{"formula": "amorphous In-Ga oxide (In:Ga = 1:1)", "case": "O atom (neighbours Ga at 1.89 Å (which has 4 O), In at 2.08 Å (4 O), In at 2.18 Å (5 O); 2.12 Å from the defect) at an O vacancy (charge +2; the missing O was bonded to 2 In and 1 Ga; nearest metals In at 2.2 Å, In at 2.4 Å, Ga at 2.8 Å, Ga at 3.1 Å and Ga at 3.4 Å)", "xc": "LAK with a full core hole on r2SCAN geometries", "remark": "such values missed their lab check; a learned potential made the glass; includes a lasting rearrangement of the glass", "O K-edge XANES onset shift (same atom, with defect minus without) [eV]": -0.35, "shift of the intensity-weighted mean energy of the O K-edge absorption vs. the same atom with the defect absent [eV]": 0.14}
{"formula": "o-HfO2 (Pca2₁, polar) with 3.12% of O sites vacant and uncompensated", "case": "-2% biaxially strained (001) film, modeled with a cell of Hf32O62", "xc": "r2SCAN+rVV10", "remark": "not checked against measurements", "εr^S (static, mean)": 20.0, "ε⊥ (static, normal to the film plane, fixed strain)": 20.9, "mean high-frequency relative permittivity": 5.08, "εa at fixed strain (static, long axis)": 17.9, "static dielectric tensor component ε22 at constant strain": 21.1, "static dielectric constant along the polar c axis at fixed strain": 20.9}